Computed values

Within r2SCAN, rhombohedral BaPd₂Ge (No. 166) is found to have a formation energy of -0.68 eV per atom.
ZrRh4Sn3 (I4/mmm) was studied in r2SCAN, where its formation energy equals -0.55 eV per atom.
Rb3AgF4 (Pmn21) was studied in r2SCAN, where its formation energy equals -2.41 eV per atom.
Within r²SCAN+rVV10, rhombohedral K₈PuO₆ (No. 148) is found to have a formation energy of -1.75 eV per atom.
MgZrAuIn (Pmmm) was studied in r2SCAN, where its formation energy equals -0.43 eV per atom.
tetragonal HfGa₂ (No. 141) was studied in r2SCAN, where its formation energy equals -0.50 eV per atom.
monoclinic Ag₄MnGe₂S₇ (No. 9) was studied in r2SCAN, where its formation energy equals -0.42 eV per atom.
Within r2SCAN, MnNi14Pt (Amm2) is found to have a formation energy of -0.04 eV per atom.